Calculated properties

| Compound | Symmetry | Method | c44 [GPa] | ν_H | Longitudinal wave speed c_L in a polycrystal [km s⁻¹] | Transverse sound velocity v_t of the polycrystalline aggregate [km s⁻¹] | Debye characteristic temperature from elastic data [K] |
|---|---|---|---|---|---|---|---|
| TiW2Mo3Co7 | R3m, #160 | PET-OMat-S (machine-learned potential) | 85.28 | 0.294 | 5.657 | 3.054 | 434.9 |
| CaRuCoO6 | P-31m, #162 | PET-OMat-S (machine-learned potential) | 30.75 | 0.327 | 5.426 | 2.749 | 397.2 |